Simulation summary

formula, case, method, remark, "k_ion (Maxwellian electrons, kBT = 2 eV) [m³/s]", "k_ion (Maxwellian electrons, kBT = 3 eV) [m³/s]", "k_ion (Maxwellian electrons, kBT = 5 eV) [m³/s]", "k_ion (Maxwellian electrons, kBT = 10 eV) [m³/s]"
gaseous InMe2(NEtMe), name: (ethylmethylamido)dimethylindium, binary-encounter-Bethe (BEB) theory on G0W0 levels//ωB97X-D3(BJ), not checked against measurements, 8.7e-16, 5.8e-15, 3.4e-14, 1.7e-13
gaseous Nb(NH2)2, name: diamidoniobium, binary-encounter-Bethe (BEB) theory on G0W0 levels//ωB97X-D3(BJ), not checked against measurements, 1.7e-15, 8.1e-15, 3.3e-14, 1.2e-13
gaseous ScCl2(NEt2), name: dichloro(diethylamido)scandium, binary-encounter-Bethe (BEB) theory on G0W0 levels//ωB97X-D3(BJ), not checked against measurements, 6.4e-16, 5.2e-15, 3.4e-14, 1.7e-13
gaseous NbFCl4, name: tetrachlorofluoroniobium, binary-encounter-Bethe (BEB) theory on G0W0 levels//ωB97X-D3(BJ), not checked against measurements, 2.4e-16, 2.7e-15, 2.1e-14, 1.2e-13
gaseous RhCp(chd), "name: (1,3-cyclohexadiene)(cyclopentadienyl)rhodium", binary-encounter-Bethe (BEB) theory on G0W0 levels//ωB97X-D3(BJ), not checked against measurements, 2.1e-15, 1.2e-14, 6.3e-14, 2.8e-13
gaseous BH(NH2), name: amidohydridoboron, binary-encounter-Bethe (BEB) theory on G0W0 levels//ωB97X-D3(BJ), not checked against measurements, 2.8e-16, 1.7e-15, 8.8e-15, 4e-14
gaseous BHF, name: fluorohydridoboron, binary-encounter-Bethe (BEB) theory on G0W0 levels//ωB97X-D3(BJ), not checked against measurements, 9.5e-17, 6.5e-16, 3.9e-15, 2.1e-14
gaseous RuH2(CO)3, name: tricarbonyldihydridoruthenium, binary-encounter-Bethe (BEB) theory on G0W0 levels//ωB97X-D3(BJ), not checked against measurements, 4.2e-16, 3.2e-15, 2e-14, 1e-13